Calculations on WMoS6 (P4cc, No. 103) with TPSS (remark: doubtful: it includes the strain energy of another functional's geometry) yield a ΔE_mix vs. P4/ncc WS3 and P4/ncc MoS3 of -0.176 meV per atom.